Calculated properties

formula, space group, case, method, remark, static relative permittivity
MgCdZnO3, P-3m1, -3% uniaxial strain along [0001], DFT (PBEsol), doubtful, 18.0
MgZn5S2Se2Te2, P1, -, DFT (PBEsol), doubtful, 10.2
InAl3PAs3, Pmm2, P = 8 GPa, r2SCAN+D3(BJ)-ATM, -, 10.3
MgCdZnTe2Se, C2, -, DFT (PBEsol), doubtful, 10.3
Li8PoTe3, Pm-3m, -, DFT (PBEsol), -, 8.6
CdZn5S4Te2, Cm, -, r2SCAN meta-GGA, doubtful, 9.6
Rb6OTe2, Fm-3m, -, N12, doubtful, 11.3
RbMg4P2As, P4/mmm, -, DFT (PBEsol), -, 15.7
Cu2InGaS4, I-4, -, DFT (PBEsol), -, 10.1
Cs3RbLi2P2, Pm, -3% uniaxial strain along [100], DFT (PBEsol), doubtful, 15.4
Mg2AsN3, Cmc2_1, -, r2SCAN meta-GGA, -, 8.6
YGaAl2N4, Pmm2, -, DFT (PBEsol), -, 11.1
RbNa2NbO4, I-42m, -, DFT (PBEsol), -, 6.8
Cs3RbSe2, P-4m2, P = 0.5 GPa, DFT-LDA, -, 6.3
IrSbP, P2_1/c, -3% (001) biaxial strain, DFT (PBEsol), doubtful, 26.4
Cs3ReO4, I-42m, -, DFT-LDA, -, 9.3